| crystal | case | functional | remark | result |
|---|---|---|---|---|
| gaseous W(PF3)6 | - | ωB97M-V//PBE0-D3(BJ) | - | multiplicity (2S + 1) of the ground state 1 |
| gaseous MoCl2(PMe3)2⁺ | cation of: dichlorobis(trimethylphosphine)molybdenum | ωB97M-V//ωB97X-D3(BJ) | a ground state's spin is unsure | multiplicity of the most stable spin state 4 |
| gaseous RhMe(CO) | name: carbonyl(methyl)rhodium | ωB97M-V//ωB97X-D3(BJ) | - | multiplicity of the most stable spin state 1 |
| gaseous Ni(HCOO)Cl | - | ωB97M-V//ωB97X-D3(BJ) | - | lowest-energy spin multiplicity 3 |
| gaseous WF5⁻ | anion of: tungsten pentafluoride | ωB97M-V//ωB97X-D3(BJ) | - | multiplicity of the most stable spin state 3 |
| gaseous Cu(hfac)⁺ | cation of: (hexafluoroacetylacetonato)copper | ωB97M-V//ωB97X-D3(BJ) | - | multiplicity of the most stable spin state 2 |
| gaseous FeCl⁻ | anion of: iron monochloride | ωB97M-V//ωB97X-D3(BJ) | - | multiplicity of the most stable spin state 5 |
| gaseous Br2 | name: bromine | ωB97M-V//ωB97X-D3(BJ) | - | multiplicity of the most stable spin state 1 |
| gaseous Mo(CO)(PMe3)⁻ | anion of: carbonyl(trimethylphosphine)molybdenum | ωB97M-V//ωB97X-D3(BJ) | a ground state's spin is unsure; spin-contaminated | multiplicity of the most stable spin state 2 |
| gaseous Au(PMe3)⁺ | cation of: (trimethylphosphine)gold | ωB97M-V//ωB97X-D3(BJ) | - | multiplicity of the most stable spin state 1 |
| gaseous PtBr(CO)⁻ | anion of: bromo(carbonyl)platinum | ωB97M-V//ωB97X-D3(BJ) | - | multiplicity of the most stable spin state 1 |
| gaseous Ni(acac)2⁻ | anion of: bis(acetylacetonato)nickel | ωB97M-V//ωB97X-D3(BJ) | - | multiplicity of the most stable spin state 2 |
| gaseous ZnCp⁺ | cation of: (cyclopentadienyl)zinc | ωB97M-V//ωB97X-D3(BJ) | - | multiplicity of the most stable spin state 1 |
| gaseous Ru(OH)3⁺ | cation of: trihydroxoruthenium | ωB97M-V//ωB97X-D3(BJ) | - | multiplicity of the most stable spin state 3 |
| gaseous Pb(OH) | - | ωB97M-V//PBE0-D3(BJ) | - | multiplicity (2S + 1) of the ground state 2 |
| gaseous PtF5 | - | ωB97M-V//ωB97X-D3(BJ) | - | lowest-energy spin multiplicity 2 |
| gaseous ScF | name: scandium monofluoride | ωB97M-V//ωB97X-D3(BJ) | spin-contaminated | multiplicity of the most stable spin state 1 |
| gaseous GaCl(OH2) | name: aquachlorogallium | ωB97M-V//ωB97X-D3(BJ) | - | multiplicity of the most stable spin state 1 |
| gaseous Ru(acac)⁻ | anion of: (acetylacetonato)ruthenium | ωB97M-V//ωB97X-D3(BJ) | - | multiplicity of the most stable spin state 5 |
| gaseous FeH2(CO) | name: carbonyldihydridoiron | ωB97M-V//ωB97X-D3(BJ) | a ground state's spin is unsure | multiplicity of the most stable spin state 5 |
| gaseous Ir(OAc)2⁺ | cation of: bis(acetato)iridium | ωB97M-V//ωB97X-D3(BJ) | - | multiplicity of the most stable spin state 3 |
| gaseous SeF⁺ | cation of: selenium monofluoride | ωB97M-V//ωB97X-D3(BJ) | - | multiplicity of the most stable spin state 3 |
| gaseous V(OH)4⁻ | anion of: tetrahydroxovanadium | ωB97M-V//ωB97X-D3(BJ) | - | multiplicity of the most stable spin state 3 |
| gaseous Nb(OH)4⁻ | anion of: tetrahydroxoniobium | ωB97M-V//ωB97X-D3(BJ) | - | multiplicity of the most stable spin state 1 |